Compound & Space group & Theory & avg. Bader charge (Tm) [e] & avg. Bader charge (Fe) [e] & avg. Bader charge (Si) [e] \\
\hline
orthorhombic thulium iron silicide TmFe4Si2 & Pnnm & r²SCAN & 1.60 & -0.07 & -0.67 \\